DFT results

With r2SCAN+rVV10, we obtain for Na on Pb's site in galena (PbS) in Fm-3m a nearest-neighbour Na–S distance, charge state -1 of 2.95 Å and a magnitude of the Na displacement from its lattice site for defect charge -1 of 0.00 Å.